First-principles data

1. calcium titanium trioxide(10$\bar{1}$1) slab (R$\bar{3}$), film 8.7 angstroms in thickness: PBEsol electron affinity 1.42 eV
2. ScTeI, isolated sheet: r2SCAN+rVV10 electron affinity 4.37 eV
3. In$_{2}$Ga$_{6}$Se$_{7}$S, tellurium on the selenium site (site 1 of 7) in a sheet, 1 of 14 replaced: HISS+SOC electron affinity 3.65 eV
4. AcOH(10$\bar{1}$0) slab (R$\bar{3}$m), film 6.0 angstroms in thickness: r2SCAN electron affinity 1.96 eV